compound	space group	case	functional	change of the net moment by a vacancy [μB]
Sc3InN2	P63/mmc	neutral N vacancy	DFT (r2SCAN)	0.00
InZr7N8 (indium zirconium nitride)	Fm-3m	neutral vacant N site	DFT (r2SCAN)	0.00
Mg2NbN3 (magnesium niobium nitride)	Cmc21	neutral vacant N site	DFT (r2SCAN)	1
Ba2Y2O5 (barium yttrium oxide)	C2/m	neutral vacant O site	DFT (r2SCAN)	0.00
YAlC (yttrium aluminum carbide)	Cmcm	neutral vacant Al site	r2SCAN+rVV10	0.00
chalcopyrite TlCuS2	I-42d	neutral S vacancy	DFT (r2SCAN)	0.00
ScMnPt2	Pmmm	neutral Mn vacancy	DFT (r2SCAN)	4.84
TiWRe2	Fm-3m	neutral Ti vacancy	DFT-LDA	0.00
Ba3Au2	R-3	neutral Au vacancy	DFT (r2SCAN)	-1.11
double perovskite Ba2MgWO6	Fm-3m	neutral W vacancy	r2SCAN+U	2
Ag2InAlO4	P2/m	neutral O vacancy	DFT (r2SCAN)	0.00
ScInS3 (scandium indium sulfide)	C2/m	neutral vacant S site	r2SCAN+rVV10	0.00